We ran r2SCAN on AlIrMg<sub>2</sub> [P6<sub>3</sub>/mmc, #194] and found that its interband ε2 (0.5 eV) is 56, its interband ε2 (0.75 eV) is 27, its interband ε2 (1 eV) is 16, its interband ε2 (1.25 eV) is 17, its interband ε2 (1.5 eV) is 12 and its interband ε2 (2 eV) is 12. When TiCsAt<sub>3</sub> [P6<sub>3</sub>/mmc, #194] is calculated with r2SCAN+rVV10, the energy above hull is 0.0 meV/atom, the density is 6.42 g/cm³ and the formation energy with spin-orbit coupling is -0.932 eV/atom.